polar orthorhombic (Pca21) Hf0.5Zr0.5O2 with La on 6.25% of the cation sites and compensating vacancies on 1.56% of the O sites, (111) film at -3% biaxial strain, one quasi-random Hf15Zr15La2O63 cell / r2SCAN (remark: not checked against measurements) / direction-averaged clamped-strain static permittivity 25.1 / out-of-plane static dielectric constant at fixed strain 27.4 / mean electronic dielectric constant 4.83 / static k value along the long a-axis at fixed strain 20.4 / low-frequency dielectric constant along [010], clamped cell 24.8 / clamped static relative permittivity along the polar axis c 30.0
underdense amorphous InGaZnO4 of density 5.53 g/cm³, Zn atom (bonded to 4 O; 3.54 Å from the defect) at an O vacancy holding two H (charge 0; as two H on metals; the missing O was bonded to 2 In, 1 Ga and 1 Zn; nearest metals Ga at 1.7 Å, Zn at 2.1 Å, In at 2.5 Å, In at 2.8 Å and Ga at 2.9 Å) / HSE06 on r2SCAN geometries (remark: such values missed their lab check; a learned potential made the glass) / QCC C_Q for Zn-67 32.5 MHz
4H-SiC (P63mc), Gd on C's site, on the 2a site with 4 Si neighbours at a mean 1.89 Å, in the growth that favours it most, with chemical potentials relative to the elements of -1.19 eV for Gd and 0 eV for C / r2SCAN with HSE06 band edges (remark: not converged with the cell's size; an unsure finite-size correction; the guest's 4f shell is frozen; not checked against measurements) / formation energy at the VBM for charge state +4 5.59 eV / formation energy at the VBM for charge state +3 6.30 eV
bare Ru(0001), reaction [C6H5N]H* + Hf(OtBu)4 → [C6H5N]Hf(OtBu)3* + tBuOH (Hf(OtBu)4 = tetrakis(tert-butoxo)hafnium) at a full inhibitor layer of aniline (bound by aniline → C6H6N* + ½ H2; 1.9 per nm²), 1.57 nm² cell / r2SCAN+rVV10 / Bader charge of the reacting N atom at the transition state -1.34 e / Bader charge of the reacting H atom at the transition state 0.56 e / Bader charge of the reacting Hf atom at the transition state 2.64 e / Bader charge of the reacting O atom at the transition state -1.23 e
gas-phase dissociative ionization e⁻ + C6H5I → Ph + I⁺ + 2 e⁻, parent molecule: iodobenzene / r2SCAN-D4//ωB97X-D3(BJ) / thermodynamic threshold energy at 0 K 13.09 eV
orthorhombic HfSi2 (hafnium disilicide) (Cmcm), Hf_i / r2SCAN (remark: not checked against measurements; its lowest form is Hf on Si's site plus Si interstitial; a lower path may exist) / migration volume along b 15.3 Å^3 / Vineyard attempt frequency along b 47 THz / modulus of the imaginary phonon frequency at the saddle-point configuration, jump along [010] 2.3 THz
HfO2:Si (6.25 cat%) in the monoclinic P21/c phase, in-plane lattice fixed to the polar phase's (001) plane at -3% biaxial strain, most stable orientation of this phase, one Hf30Si2O64 special quasirandom structure / r2SCAN+rVV10 / ρ 10.157 g/cm3 / ω_eff of the polar phonons 356 cm⁻¹
amorphous SiO2 with a methylated surface, used as a model of SiOCH, having 2.8 Si-CH3 and 1.4 OH per square nanometer, reaction O-H* + SiH4 → O-SiH3* + H2, cell footprint 1.45 nm² / r2SCAN+rVV10 (remark: this method missed its lab check on barriers; one patch of a glass that a learned potential made; the slab may have a lower form) / activation barrier from the adsorbed state 1.61 eV / apparent barrier (transition state vs. separated reactants) 1.33 eV
reaction chain-C6* → CCCC* + C2* on Al-terminated θ-CuAl2(001), chain-C6: a chain of bare carbon atoms / harmonic transition-state theory on RPBE//rev-vdW-DF2 (remark: the surface itself rearranges) / log10 of the forward rate coefficient in s⁻¹ at 200 °C -5.0 / log10 of the forward rate coefficient in s⁻¹ at 300 °C -1.9 / log10 of the forward rate coefficient in s⁻¹ at 400 °C 0.3 / log10 of the backward rate constant in site⁻¹ s⁻¹ at 300 °C and unit coverages 2.4
aqueous cleavage of the Si-Si bond of Si(OSiH3)3-SiH3 (a cluster model of silicon under its native oxide) by water, +3 explicit H2O, pure H2O, associative / PBE0-D3(BJ)/SMD//B3LYP-D4 (remark: this method missed its lab check) / INT3 free energy at 25 °C referenced to infinitely separated reactants (after bond scission, with a new group on the reaction center) 79.4 kJ mol⁻¹ / relative Gibbs energy of the post-reaction complex (25 °C, separated reactants as zero) -79.3 kJ mol⁻¹
clean (100) surface of silicon with p(2×2) ordering of buckled dimers, surface Si atom (bonded to 3 Si, and to Ti of the adsorbate; 0.1 Å below the adsorbate-free surface's top heavy atom; one of 2 alike) beside intact adsorbed Ti(OMe)4, adsorption density 0.85 nm⁻² / PBEsol ΔSCF on r2SCAN+rVV10 geometries (remark: its lab check passed, but had no case like this) / BE(Si 2p3/2) relative to E_vac of the surface prior to adsorption (single-line experimental calibration) 103.82 eV / Si 2p3/2 binding energy shift relative to the substrate peak -0.52 eV
a parallel bilayer of H-MoTe2 sliding from AbA BcB to AbA CaC stacking, at -1% biaxial strain, sites lettered from the bottom, anions in capitals / r2SCAN+rVV10 (remark: not checked against measurements) / in-plane lattice constant held at that of the equally strained single layer 3.501 angstrom / change in the electrostatic potential step (top vacuum minus bottom vacuum) 93.7 mV / 2D ferroelectric polarization (half the magnitude of the out-of-plane dipole change per area on switching) 0.415 pC/m / interlayer binding energy Eb 21.25 meV Å⁻² / E_barrier for interlayer sliding 17.41 meV per unit cell / area-normalised energy barrier to interlayer sliding 1.640 meV Å⁻²
Ag2 cluster adsorbed on monolayer WSe2, no reaction with the surface / HSE06+D3(BJ)//r2SCAN+rVV10 (remark: the same calculation in r2SCAN+rVV10 missed its lab check) / energy of the heaped or upright form less the flat-lying form 0.09 eV
gaseous HfF4(OH2), name: aquatetrafluorohafnium / ωB97M-V without VV10//ωB97X-D3(BJ) (remark: not checked against measurements) / mean static electronic polarisability 6.40 Å^3
reaction Mo(PhMe)2(g) + 22 (CH3)2NNH2(g) → Mo(s) + 22 HN(CH3)2(g) + 14 HCN(g) + 8 NH3(g) / r2SCAN+rVV10//rev-vdW-DF2 (remark: this method missed its lab check, putting depositions too far uphill) / electronic contribution to the reaction energy -2.93 eV / Gibbs free energy of reaction at 200 °C and 1 bar partial pressure of each gas -21.49 eV / Gibbs free energy of reaction at 300 °C and 1 bar partial pressure of each gas -25.01 eV / Gibbs free energy of reaction at 400 °C and 1 bar partial pressure of each gas -28.53 eV
Al(N(CH3)2)(C2H5)2* on Al/Sc-terminated Al3Sc(111) / rev-vdW-DF2 / shortest Al_ads–Al_surf distance 2.74 angstrom / shortest Al-Sc distance (adsorbate Al, surface Sc) 3.03 angstrom / shortest C-Sc distance (adsorbate C, surface Sc) 2.82 angstrom / shortest H-Sc distance (adsorbate H, surface Sc) 2.23 angstrom / shortest N-Al distance (adsorbate N, surface Al) 2.05 angstrom / d_max(Al-C) within the adsorbate 2.02 angstrom
dissociation CH2O2 ⇌ CHO2⁻ + H⁺ in water, ligand, in any protonation state: formate / DLPNO-CCSD(T)/CBS//B3LYP-D4 plus ωB97M-V/SMD solvation with no outer waters and a literature proton hydration energy (remark: the same calculation in ωB97M-V/SMD missed its lab check; the method's mean absolute error on like measurements is 3.2 log units) / acid ionization constant (pK_a) at 25 °C 7.1
amorphous ternary oxide containing gallium and zinc in a mole ratio of 2 to 1, O atom (bonded to 3 Ga; 2.55 Å from the defect) at an O vacancy holding two H (charge 0; as two H on metals; the missing O was bonded to 3 Ga; nearest metals Ga at 1.6 Å, Ga at 2.2 Å, Ga at 3.1 Å, Zn at 3.2 Å and Ga at 3.3 Å) / LAK on r2SCAN geometries (remark: such values missed their lab check; a learned potential made the glass) / C_Q(¹⁷O) 4.72 MHz
amorphous SiCN:H dielectric whose H atomic fraction is 21% (represented by Si46N32C26H28), reaction Si-H + NH3 → Si-NH2 + H2 of one molecule with one Si-H bond, at one 1.49 Å bond picked for a low product, with the attacked Si bonded to 1 H, 2 N and 1 C, and the leaving H to 1 Si / r2SCAN+rVV10 (remark: this method missed its lab check on reaction energies; the glass is a bond-switching model; this glass's gap and easiest reactions may be those of defects) / net reaction energy (zero at infinitely separated molecule and glass, byproduct evolved as free gas, exothermic negative) -0.81 eV
second transition state in the aqueous cleavage of the Si-O bond of Si(OH)2-O in the ring Si(OH)2O(SiH2O)4 (a cluster model of SiO2) by OH⁻, 3 further explicit waters, etchant at 1 mol/L, associative path; at this point: Si-O breaks / B3LYP-D4/C-PCM / Si(central)–O(leaving) bond length 2.336 angstrom / imaginary frequency magnitude 204 cm⁻¹
aqueous [Pb(C2H3N3)(H2O)5]²⁺ ion, distorted pentagonal pyramidal, singlet, ligand bound by 1 ring N, protonated at ring N; ligand, in any protonation state: 1,2,4-triazole / B3LYP-D4/C-PCM with no outer waters / O–H distance for the bond involving the most positive hydrogen atom 0.971 angstrom / vibrational ZPE 469.8 kJ mol⁻¹ / ligancy of Pb 6
Si0.5Ge0.5(100), with OH on each dimer's Si and H on its Ge, on alternate sides of the row, reaction OH* + aniline → NHPh* + H2O, 1.22 nm² cell, gas at 10 Pa / transition-state theory on r2SCAN+rVV10 (remark: this method missed its lab check on sticking probabilities; one random arrangement of the alloy; with estimated vibrations) / Arrhenius activation energy at 250 °C, relative to the adsorbed state 1.53 eV / log10(A / s⁻¹) for the reaction from the adsorbed state at 250 °C 12.0 / lg(k/s⁻¹) for the reaction starting from the adsorbed state, 250 °C -2.7 / decadic logarithm of the reverse reaction rate constant, k in s⁻¹, at 250 °C 0.5 / log10 of the reaction probability per surface collision at 250 °C -14.0
the gas-phase dissociation HfCl3(OH)⁻ → HfCl2(OH)⁻ + Cl / ωB97M-V//ωB97X-D3(BJ) (remark: not checked against measurements) / dissociation energy (T = 0 K) 4.89 eV
activated complex through which NH3 oxidatively adds to W(CO)5 in the gas phase to yield WH(NH2)(CO)5, on the S = 0 spin surface / ωB97X-D3(BJ) / breaking nitrogen–hydrogen bond distance 1.71 angstrom / Mayer bond index of the breaking N···H bond 0.22 / W-N distance (forming bond) 2.23 angstrom / Mayer bond order of the incipient W···N bond 0.65 / W-H distance (forming bond) 1.73 angstrom / Mayer bond order of the incipient W···H bond 0.58